Relaxed structures from a DFT study of Zn on Hf's site near the interface of amorphous HfO2 on amorphous InGa3Zn2O8

They can include metastable forms and reference structures, such as a clean host or a free molecule. Learned potentials proposed many of the starting structures, and made any amorphous part.

A periodic cell (Ga30Hf39In10O160Zn21, charge -2), relaxed in r2SCAN:
260
Lattice="11 0 0 0 11 0 0 0 25.96" pbc="T T T"
O 6.239 8.392 0.029
Ga 0.843 4.822 0.191
O 0.613 1.321 0.378
Ga 1.792 9.344 0.554
O 4.258 10.977 0.672
O 4.495 5.73 0.756
O 0.466 8.086 0.844
O 3.422 8.441 0.922
Zn 4.763 1.875 0.986
O 10.255 5.821 0.951
In 9.721 2.434 1.09
O 7.687 9.955 1.318
Zn 7.276 0.848 1.695
O 1.814 5.517 1.663
O 7.163 5.848 1.715
Zn 7.07 7.965 1.783
In 9.782 9.798 1.807
O 1.049 10.37 1.937
Ga 1.398 1.296 2.118
O 6.223 2.607 2.134
Zn 5.705 4.555 2.099
Ga 4.497 9.763 2.092
O 3.153 2.026 2.17
Ga 0.494 6.774 2.262
O 9.009 7.772 2.336
O 0.59 3.048 2.36
O 9.349 0.847 2.455
Ga 8.876 5.612 2.539
In 3.458 6.761 2.47
O 8.9 3.721 2.566
Zn 2.619 3.839 2.688
O 5.237 8.077 2.852
O 5.764 0.054 2.965
O 1.696 7.854 3.152
O 4.224 4.887 3.367
O 3.346 10.159 3.483
Zn 7.556 2.844 3.633
O 10.576 5.809 3.558
Zn 4.049 1.005 3.708
Ga 1.499 9.669 3.72
Ga 0.148 4.076 3.867
O 1.172 0.77 4.046
O 10.304 9.641 3.961
O 8.164 6.06 4.295
Ga 6.765 10.678 4.444
In 10.085 0.793 4.494
O 1.877 4.299 4.542
In 9.072 7.95 4.496
Ga 5.482 7.887 4.7
O 7.122 8.913 4.676
O 3.489 6.906 4.836
O 8.012 1.04 4.88
O 10.261 2.96 5.02
O 6.554 3.608 5.037
Ga 3.449 5.058 5.145
O 3.647 2.027 5.225
Ga 7.226 5.188 5.579
O 1.622 9.331 5.571
O 5.916 6.458 5.73
O 5.854 0.315 5.903
In 1.887 1.279 6.009
Zn 5.036 2.934 6.145
Ga 2.785 8.051 6.074
O 4.591 8.724 6.276
O 10.842 0.338 6.526
O 9.757 7.911 6.454
Ga 7.446 1.193 6.741
Zn 0.043 9.323 6.705
Ga 10.434 3.433 6.79
O 4.042 4.563 6.818
Ga 4.771 10.412 7.047
O 10.6 5.194 7.188
O 3.071 0.053 7.345
O 1.039 2.669 7.335
O 8.002 5.144 7.263
Zn 5.665 7.275 7.414
O 6.279 2.388 7.517
O 9.068 2.358 7.509
Ga 9.155 6.591 7.605
O 8.338 10.764 7.607
O 2.104 7.44 7.66
Ga 9.895 0.699 8.133
Zn 0.987 5.905 8.195
O 7.44 7.627 8.207
O 5.818 10.366 8.522
O 0.55 9.752 8.608
Ga 4.23 4.699 8.746
In 7.661 3.598 8.796
Ga 7.503 9.453 8.751
O 4.59 6.742 8.893
Ga 2.288 10.383 8.878
Zn 1.849 2.632 9.008
Zn 5.499 1.535 9.143
O 3.816 2.893 9.129
O 10.286 6.877 9.175
Ga 2.905 7.449 9.404
O 5.986 4.698 9.475
O 2.433 5.492 9.504
O 3.518 9.221 9.595
O 7.326 1.772 9.782
O 10.077 1.012 9.923
Ga 10.797 8.67 9.941
O 9.024 9.309 9.906
O 2.027 0.8 9.967
In 6.451 6.651 10.143
O 8.762 4.356 10.412
O 6.513 8.882 10.441
O 1.421 7.796 10.592
O 4.845 0.718 10.717
Ga 9.649 5.908 10.685
Ga 4.947 9.909 10.668
O 1.373 3.204 10.797
Ga 8.459 1.084 10.968
Zn 0.547 0.297 11.05
In 3.38 2.068 11.249
O 8.271 6.961 11.231
Ga 1.976 4.981 11.307
Ga 8.09 8.861 11.553
O 3.61 4.122 11.676
O 0.075 5.273 11.662
O 5.243 6.646 11.846
O 0.013 9.519 11.753
In 10.678 3.049 12.058
O 8.183 10.677 12.136
O 8.819 2.297 12.252
Zn 7.946 3.976 12.403
O 4.709 9.439 12.425
Ga 4.877 5.036 12.543
Ga 1.118 8.09 12.494
O 0.261 1.115 12.761
O 2.08 6.318 12.811
O 3.05 1.068 13.008
O 6.263 4.071 13.175
Zn 5.722 7.965 13.189
O 7.579 8.491 13.337
Zn 10.063 10.598 13.312
O 10.607 7.423 13.419
O 9.363 4.636 13.645
Zn 3.586 10.264 13.636
O 0.983 3.514 13.704
Hf 0.224 5.49 13.87
O 2.172 8.662 13.988
Zn 7.189 10.485 13.976
Hf 1.632 1.591 14.324
O 4.188 5.234 14.3
Zn 9.01 7.732 14.499
Hf 3.154 6.938 14.684
O 5.644 2.027 14.941
O 8.87 10.546 14.864
O 0.399 10.718 14.922
O 4.962 7.808 14.96
Hf 5.464 3.934 15.177
O 8.933 2.387 15.283
O 5.77 10.394 15.316
O 1.657 5.73 15.363
O 2.984 10.864 15.411
O 3.088 2.624 15.574
O 10.126 5.967 15.639
O 7.081 5.047 15.725
Hf 8.972 4.256 15.756
Hf 9.84 0.846 16.079
O 0.665 1.787 16.118
O 7.951 7.897 16.106
Hf 1.469 9.507 16.137
Hf 4.594 0.947 16.154
Hf 6.107 8.747 16.495
O 2.707 7.779 16.573
O 10.969 8.108 16.713
O 10.95 4.045 17.004
Hf 0.651 6.176 17.068
Hf 1.849 2.975 17.22
O 5.275 3.97 17.206
O 5.406 7.124 17.603
O 10.06 10.356 17.553
O 5.918 1.163 17.681
O 8.407 4.269 17.73
Hf 9.109 8.483 17.733
O 9.447 1.787 17.941
Hf 6.763 5.542 17.861
O 7.422 9.63 17.934
O 2.073 10.14 17.885
O 3.442 1.813 17.96
O 2.143 4.871 18.04
O 4.869 9.668 17.963
Hf 3.617 8.063 18.451
O 8.179 6.829 18.676
O 0.996 1.863 18.808
Hf 10.03 3.602 18.848
Hf 5.219 2.777 18.878
O 10.709 5.744 18.887
O 1.613 7.513 18.999
Hf 6.364 10.887 19.239
Hf 10.02 0.405 19.275
Hf 2.604 0.48 19.365
O 6.071 4.685 19.544
O 10.093 8.395 19.556
O 3.803 6.444 19.72
O 6.878 2.041 19.848
Hf 1.738 5.62 19.936
O 4.584 0.897 20.048
O 3.193 9.4 20.114
O 8.309 10.761 20.138
O 0.721 10.755 20.228
O 8.833 4.501 20.257
O 0.662 3.945 20.382
Hf 9.418 6.471 20.418
O 9.769 2.073 20.509
O 4.097 3.413 20.469
Hf 0.914 8.747 20.528
O 6.088 9.691 20.95
O 2.336 1.539 21.22
Hf 4.711 5.287 21.209
Hf 7.603 3.238 21.27
O 0.364 6.774 21.283
O 8.013 7.649 21.331
Hf 0.529 2.278 21.474
O 2.62 5.565 21.774
Hf 8.054 9.592 21.816
Hf 4.323 9.008 21.876
O 10.21 9.429 21.948
Hf 4.181 1.972 22.023
O 6.613 4.87 22.042
O 5.254 7.146 22.049
O 2.242 8.414 22.172
O 6.195 2.117 22.525
O 9.108 5.693 22.499
O 4.212 10.923 22.548
O 4.212 3.95 22.929
O 8.661 2.777 22.955
Hf 7.207 6.646 22.96
O 0.447 3.434 23.118
Hf 1.597 6.735 23.083
O 0.383 0.908 23.233
O 7.134 8.694 23.498
O 8.623 10.74 23.493
Hf 10.616 10.133 23.737
Hf 9.649 4.328 23.846
O 3.154 1.687 24.047
O 0.299 8.187 23.982
O 4.235 8.892 24.032
Hf 7.084 2.197 24.402
O 3.065 6.338 24.43
O 0.278 5.767 24.517
O 5.763 5.943 24.492
Hf 1.243 2.145 24.646
Hf 3.903 10.833 24.571
O 6.05 0.302 24.715
Hf 4.112 4.463 24.803
O 8.415 6.638 24.763
O 1.901 10.279 24.958
O 8.015 3.936 25.053
Hf 7.465 9.932 25.145
O 5.406 2.998 25.416
Hf 10.159 7.336 25.397
Hf 4.605 7.432 25.368
O 10.653 3.476 25.521
O 2.301 3.796 25.479
O 9.571 9.407 25.506
Zn 7.189 5.475 25.816
O 8.2 1.289 25.887

A periodic cell (Ga30Hf39In10O160Zn21, charge -2), relaxed in r2SCAN:
260
Lattice="11 0 0 0 11 0 0 0 25.96" pbc="T T T"
O 6.256 8.376 0.031
Ga 0.846 4.827 0.206
O 0.614 1.325 0.38
Ga 1.803 9.336 0.551
O 4.255 10.977 0.667
O 4.505 5.732 0.752
O 0.51 8.046 0.823
O 3.437 8.438 0.919
Zn 4.755 1.877 0.981
O 10.256 5.816 0.97
In 9.713 2.427 1.089
O 7.679 9.948 1.339
Zn 7.267 0.846 1.702
O 1.824 5.505 1.683
O 7.175 5.852 1.717
Zn 7.078 7.957 1.793
In 9.781 9.806 1.816
O 1.046 10.359 1.93
Ga 1.401 1.293 2.119
O 6.213 2.606 2.141
Zn 5.709 4.557 2.081
Ga 4.5 9.759 2.085
O 3.157 2.022 2.177
Ga 0.503 6.769 2.272
O 9.036 7.776 2.329
O 0.594 3.042 2.375
O 9.353 0.845 2.459
Ga 8.892 5.592 2.53
In 3.468 6.754 2.473
O 8.885 3.706 2.562
Zn 2.636 3.834 2.701
O 5.241 8.071 2.855
O 5.766 0.05 2.967
O 1.705 7.85 3.159
O 4.249 4.879 3.376
O 3.352 10.154 3.475
Zn 7.547 2.836 3.635
O 10.59 5.795 3.57
Zn 4.054 1 3.71
Ga 1.508 9.664 3.721
Ga 0.183 4.072 3.89
O 1.196 0.759 4.049
O 10.325 9.635 3.964
O 8.173 6.053 4.279
Ga 6.77 10.652 4.436
In 10.111 0.79 4.492
In 9.094 7.939 4.489
O 1.912 4.283 4.563
Ga 5.489 7.871 4.7
O 7.135 8.889 4.67
O 3.496 6.889 4.846
O 8.037 0.993 4.886
O 10.278 2.946 5.022
O 6.605 3.553 5.101
Ga 3.493 5.039 5.167
O 3.68 1.996 5.253
Ga 7.242 5.176 5.558
O 1.655 9.334 5.577
O 5.91 6.419 5.706
O 5.877 0.283 5.911
In 1.923 1.23 6.031
Ga 2.798 8.036 6.087
Zn 5.07 2.882 6.197
O 4.614 8.698 6.293
O 9.779 7.907 6.444
O 10.866 0.321 6.517
Ga 7.486 1.122 6.733
Zn 0.078 9.302 6.713
Ga 10.477 3.401 6.792
O 4.099 4.526 6.838
Ga 4.798 10.384 7.074
O 8.017 5.162 7.248
O 10.623 5.166 7.162
O 3.103 0.032 7.383
O 1.064 2.622 7.354
Zn 5.672 7.227 7.4
O 9.107 2.326 7.525
O 6.345 2.313 7.572
Ga 9.188 6.598 7.607
O 2.115 7.416 7.664
O 8.386 10.765 7.683
Ga 9.98 0.659 8.157
Zn 0.993 5.87 8.216
O 7.433 7.616 8.176
O 5.895 10.4 8.512
O 0.56 9.791 8.608
In 7.719 3.602 8.691
Ga 4.237 4.654 8.791
Ga 7.534 9.409 8.772
O 4.6 6.67 8.885
Ga 2.315 10.373 8.926
Zn 1.784 2.638 9.071
O 3.813 2.848 9.131
Zn 5.583 1.458 9.178
O 10.331 6.829 9.153
Ga 2.917 7.408 9.409
O 6.044 4.641 9.539
O 2.43 5.446 9.52
O 3.579 9.186 9.551
O 9.073 9.2 9.876
O 2.029 0.784 10.017
O 10.076 1.034 9.951
Ga 10.862 8.69 9.973
O 7.26 2.033 10.103
In 6.42 6.658 10.146
O 8.903 4.19 10.384
O 6.537 8.884 10.46
Ga 9.669 5.842 10.642
O 1.464 7.804 10.578
O 4.893 0.659 10.738
Ga 4.933 9.846 10.745
O 1.247 3.168 10.832
Ga 8.498 1.004 10.983
O 8.265 6.857 11.106
Zn 0.561 0.41 11.192
In 3.43 2.055 11.193
Ga 1.931 4.898 11.35
Zn 7.401 3.548 11.631
O 3.615 4.121 11.626
Ga 8.152 8.775 11.563
O 0.088 5.341 11.672
O 0.133 9.576 11.743
O 5.247 6.686 11.857
O 8.389 10.564 12.052
In 10.474 3.147 12.214
O 8.561 2.186 12.445
O 4.566 9.327 12.444
Ga 4.843 5.079 12.515
Ga 1.199 8.157 12.506
O 2.155 6.388 12.82
O 0.16 1.223 12.905
O 3.121 1.093 12.967
O 6.243 4.017 13.028
Zn 5.835 8.054 13.216
O 7.716 8.263 13.273
O 10.669 7.476 13.391
Zn 9.893 10.57 13.391
O 1.232 3.682 13.511
O 9.63 4.47 13.723
Zn 3.803 10.35 13.798
Hf 0.309 5.594 13.868
Zn 7.571 1.455 14.146
O 2.188 8.694 14.091
Hf 1.757 1.848 14.201
O 4.237 5.24 14.292
Zn 9.025 7.659 14.52
Hf 3.207 6.969 14.697
O 8.541 10.952 14.842
O 5.799 2.016 14.865
O 5.019 7.787 14.958
O 0.065 10.448 15.029
Hf 5.553 3.987 15.114
O 2.78 0.095 15.362
O 8.788 2.468 15.389
O 1.694 5.744 15.389
O 5.338 10.386 15.414
O 3.172 2.747 15.535
O 7.116 5.137 15.638
O 10.133 6.107 15.615
Hf 9.019 4.364 15.743
O 0.638 1.851 15.906
Hf 1.482 9.534 16.047
Hf 9.824 0.848 16.094
Hf 4.526 1.057 16.143
O 7.949 7.987 16.11
Hf 6.087 8.842 16.481
O 2.7 7.769 16.591
O 10.983 8.168 16.797
O 10.925 4.095 16.953
O 5.343 3.949 17.121
Hf 0.681 6.269 17.076
Hf 1.797 3.011 17.169
O 5.401 7.179 17.564
O 9.968 10.412 17.579
O 5.859 1.175 17.665
O 8.405 4.356 17.7
Hf 9.089 8.521 17.74
Hf 6.752 5.616 17.832
O 2.134 10.158 17.84
O 9.434 1.844 17.943
O 3.409 1.877 17.928
O 7.404 9.69 17.935
O 2.128 4.86 18.048
O 4.9 9.654 18.122
Hf 3.599 8.102 18.454
O 0.969 1.892 18.703
O 8.154 6.871 18.681
Hf 10.005 3.651 18.826
Hf 5.206 2.822 18.852
O 10.699 5.77 18.865
O 1.59 7.528 19.003
Hf 6.314 10.891 19.244
Hf 2.565 0.504 19.321
Hf 9.968 0.453 19.291
O 5.996 4.768 19.473
O 10.073 8.416 19.576
O 3.782 6.488 19.722
O 6.849 2.095 19.831
Hf 1.722 5.636 19.933
O 4.542 0.932 20.035
O 3.126 9.431 20.139
O 8.788 4.526 20.218
O 0.691 10.786 20.176
O 8.275 10.795 20.165
O 0.629 3.962 20.369
Hf 9.408 6.491 20.404
O 9.735 2.12 20.526
O 4.09 3.442 20.451
Hf 0.897 8.775 20.533
O 6.073 9.724 20.997
O 2.29 1.598 21.196
Hf 4.702 5.312 21.184
Hf 7.625 3.231 21.279
O 0.351 6.787 21.281
O 8.008 7.667 21.332
Hf 0.491 2.331 21.51
O 2.606 5.573 21.767
Hf 8.043 9.608 21.829
Hf 4.292 9.022 21.873
Hf 4.157 1.987 21.992
O 6.607 4.873 21.997
O 5.252 7.161 22.049
O 10.214 9.471 21.951
O 2.22 8.422 22.194
O 6.185 2.122 22.518
O 9.1 5.674 22.457
O 4.16 10.94 22.534
O 4.204 3.958 22.914
Hf 7.208 6.64 22.939
O 8.655 2.799 22.987
O 0.426 3.477 23.143
Hf 1.58 6.736 23.08
O 0.369 0.93 23.245
O 7.189 8.668 23.534
O 8.618 10.752 23.512
Hf 10.612 10.147 23.748
Hf 9.606 4.383 23.895
O 3.135 1.703 24.047
O 0.26 8.185 23.972
O 4.25 8.908 24.027
Hf 7.073 2.183 24.398
O 3.068 6.347 24.422
O 0.281 5.779 24.54
O 5.768 5.939 24.48
Hf 3.888 10.85 24.561
O 6.035 0.293 24.698
Hf 1.23 2.17 24.652
O 8.465 6.513 24.732
Hf 4.107 4.464 24.786
O 1.894 10.266 24.951
O 7.996 3.9 25.104
Hf 7.46 9.942 25.165
O 5.392 2.992 25.41
Hf 10.154 7.343 25.411
Hf 4.611 7.436 25.354
O 10.645 3.487 25.538
O 2.3 3.809 25.484
O 9.567 9.401 25.527
Zn 7.164 5.462 25.82
O 8.182 1.255 25.891

A periodic cell (Ga30Hf39In10O160Zn21, charge -2), relaxed in r2SCAN:
260
Lattice="11 0 0 0 11 0 0 0 25.96" pbc="T T T"
O 6.228 8.427 0.039
Ga 0.85 4.851 0.188
O 0.629 1.341 0.391
Ga 1.792 9.361 0.55
O 4.251 10.992 0.668
O 4.499 5.752 0.756
O 0.468 8.098 0.85
O 3.417 8.454 0.921
Zn 4.764 1.888 0.982
O 10.254 5.833 0.953
In 9.741 2.443 1.101
O 7.695 9.971 1.323
Zn 7.282 0.86 1.698
O 1.813 5.522 1.671
O 7.16 5.855 1.707
Zn 7.066 7.97 1.782
In 9.79 9.803 1.809
O 1.056 10.377 1.94
Ga 1.409 1.298 2.135
O 6.217 2.612 2.136
Zn 5.701 4.564 2.083
Ga 4.492 9.767 2.083
O 3.159 2.034 2.178
Ga 0.493 6.781 2.268
O 9.009 7.779 2.323
O 0.594 3.047 2.382
O 9.359 0.852 2.456
Ga 8.878 5.608 2.518
In 3.459 6.762 2.474
O 8.885 3.72 2.556
Zn 2.622 3.844 2.7
O 5.226 8.077 2.858
O 5.763 0.052 2.956
O 1.7 7.854 3.156
O 4.232 4.887 3.374
O 3.349 10.161 3.481
Zn 7.553 2.833 3.629
O 10.573 5.806 3.56
Zn 4.059 1.006 3.707
Ga 1.507 9.662 3.728
Ga 0.16 4.08 3.889
O 10.316 9.629 3.956
O 1.18 0.757 4.055
O 8.15 6.058 4.261
Ga 6.75 10.64 4.432
In 10.088 0.783 4.488
In 9.072 7.939 4.481
O 1.889 4.298 4.556
Ga 5.461 7.872 4.709
O 7.113 8.88 4.671
O 8.006 0.991 4.873
O 3.474 6.897 4.85
O 10.25 2.948 5.011
O 6.573 3.557 5.069
O 3.657 2 5.24
Ga 3.467 5.05 5.164
Ga 7.214 5.176 5.527
O 1.647 9.32 5.585
O 5.878 6.408 5.701
O 5.847 0.249 5.911
In 1.91 1.216 6.019
Ga 2.781 8.02 6.118
Zn 5.038 2.902 6.171
O 4.596 8.681 6.319
O 9.768 7.878 6.428
O 10.837 0.287 6.499
Ga 7.434 1.116 6.721
Zn 0.056 9.272 6.7
Ga 10.441 3.389 6.787
O 4.054 4.528 6.839
Ga 4.78 10.368 7.097
O 8 5.148 7.205
O 10.6 5.143 7.197
O 1.03 2.597 7.328
O 3.08 0.025 7.379
Zn 5.657 7.188 7.413
O 6.287 2.308 7.541
O 9.057 2.303 7.484
Ga 9.156 6.587 7.599
O 8.323 10.733 7.646
O 2.088 7.381 7.685
Ga 9.916 0.634 8.098
O 7.424 7.595 8.15
Zn 0.974 5.834 8.252
In 7.665 3.604 8.64
O 0.526 9.728 8.602
O 5.845 10.392 8.564
Ga 4.194 4.651 8.79
Ga 7.491 9.38 8.763
O 4.564 6.662 8.894
Ga 2.272 10.33 8.895
Zn 1.798 2.596 9.022
O 3.784 2.843 9.142
Zn 5.459 1.542 9.191
O 10.304 6.835 9.152
Ga 2.88 7.385 9.444
O 5.996 4.631 9.509
O 3.533 9.161 9.539
O 2.413 5.437 9.579
O 10.013 0.967 9.883
O 9.014 9.186 9.883
O 1.979 0.739 9.986
O 7.176 2.048 10.042
Ga 10.796 8.645 9.961
In 6.353 6.61 10.193
O 8.872 4.213 10.274
O 6.473 8.805 10.435
Ga 9.63 5.836 10.627
O 1.416 7.804 10.62
Ga 4.918 9.855 10.68
O 4.809 0.67 10.75
O 1.255 3.13 10.773
Ga 8.415 0.997 10.895
Zn 0.491 0.31 11.092
O 8.219 6.833 11.118
In 3.307 1.983 11.273
Ga 1.923 4.824 11.418
Zn 7.402 3.489 11.594
Ga 8.074 8.746 11.558
O 3.61 4.027 11.7
O 0.033 5.284 11.666
O 10.985 9.512 11.78
O 5.168 6.64 11.906
O 8.13 10.575 11.97
In 10.454 3.13 12.062
O 8.65 2.198 12.264
O 4.548 9.323 12.385
Ga 1.095 8.066 12.522
Ga 4.815 5.021 12.58
O 0.027 1.135 12.765
O 2.143 6.284 12.847
O 2.847 0.94 12.995
O 6.322 4.067 12.993
Zn 9.726 10.664 13.148
Zn 5.778 8.065 13.21
O 7.672 8.244 13.29
O 1.237 3.606 13.364
O 10.6 7.338 13.402
Zn 3.536 10.21 13.645
O 9.679 4.279 13.82
Hf 0.285 5.481 13.899
O 2.085 8.595 14.078
Hf 1.448 1.756 14.181
O 4.378 5.193 14.424
Zn 8.943 7.475 14.517
Zn 7.177 0.81 14.748
Hf 3.202 6.886 14.72
O 5.524 2.022 14.846
O 8.831 10.751 14.814
O 4.94 7.893 14.968
Hf 5.874 3.976 15.063
O 0.562 0.002 15.217
O 1.709 5.612 15.409
O 8.322 2.289 15.507
O 3.232 10.528 15.52
O 5.877 10.539 15.468
O 2.827 2.314 15.601
O 0.104 2.434 15.656
O 7.396 5.114 15.653
O 10.164 5.972 15.662
Hf 9.221 4.057 15.836
Hf 9.835 0.901 16.1
O 7.959 7.911 16.145
Hf 1.524 9.509 16.134
Hf 4.478 0.958 16.196
Hf 6.145 8.832 16.472
O 2.678 7.659 16.615
O 10.988 8.147 16.731
O 5.452 3.995 17.063
Hf 0.712 6.25 17.091
Hf 1.739 3.019 17.178
O 10.974 4.168 17.187
O 10.061 10.415 17.521
O 5.441 7.175 17.589
O 5.896 1.218 17.663
Hf 9.127 8.52 17.735
O 8.463 4.318 17.776
Hf 6.859 5.622 17.79
O 7.46 9.691 17.938
O 2.15 10.097 17.906
O 3.456 1.94 17.974
O 9.465 1.862 17.952
O 4.913 9.704 18.028
O 2.21 4.832 18.066
Hf 3.656 8.089 18.439
O 0.988 1.747 18.547
O 8.236 6.88 18.7
Hf 5.258 2.875 18.804
Hf 10.01 3.664 18.948
O 10.76 5.813 18.958
O 1.64 7.534 19.016
Hf 6.368 10.939 19.225
Hf 10.042 0.432 19.258
Hf 2.646 0.502 19.334
O 6.082 4.787 19.461
O 10.124 8.478 19.564
O 3.82 6.489 19.718
O 6.886 2.122 19.822
Hf 1.761 5.63 19.935
O 4.6 0.936 20.04
O 3.204 9.436 20.134
O 8.324 10.827 20.144
O 0.753 10.813 20.216
O 0.721 3.9 20.347
O 8.85 4.566 20.342
Hf 9.449 6.548 20.447
O 9.825 2.093 20.504
O 4.175 3.462 20.454
Hf 0.957 8.793 20.528
O 6.108 9.755 20.961
O 2.344 1.616 21.149
Hf 4.733 5.341 21.181
Hf 7.577 3.282 21.287
O 0.384 6.822 21.307
O 8.03 7.712 21.345
Hf 0.536 2.286 21.534
O 2.637 5.599 21.771
Hf 8.067 9.658 21.817
Hf 4.344 9.053 21.874
Hf 4.198 2.011 21.988
O 6.62 4.924 22.023
O 5.272 7.194 22.046
O 10.234 9.487 21.956
O 2.258 8.456 22.19
O 6.207 2.149 22.527
O 4.21 10.969 22.542
O 9.119 5.768 22.551
O 8.68 2.809 22.94
O 4.222 3.975 22.916
Hf 7.214 6.706 22.97
O 0.469 3.475 23.135
Hf 1.607 6.775 23.082
O 0.407 0.94 23.249
O 7.134 8.746 23.499
O 8.637 10.782 23.509
Hf 9.66 4.356 23.847
Hf 10.633 10.16 23.752
O 3.156 1.721 24.041
O 0.301 8.214 23.989
O 4.245 8.928 24.033
Hf 7.094 2.221 24.409
O 3.07 6.361 24.433
O 0.282 5.796 24.524
O 5.762 5.972 24.484
Hf 3.906 10.867 24.566
O 6.055 0.333 24.721
Hf 1.262 2.177 24.672
Hf 4.121 4.488 24.786
O 8.389 6.715 24.8
O 8.018 3.973 25.035
O 1.9 10.302 24.956
Hf 7.471 9.96 25.153
O 5.416 3.024 25.416
Hf 10.158 7.361 25.403
Hf 4.601 7.46 25.368
O 10.658 3.497 25.528
O 2.313 3.825 25.484
O 9.582 9.439 25.513
Zn 7.183 5.502 25.808
O 8.207 1.321 25.894
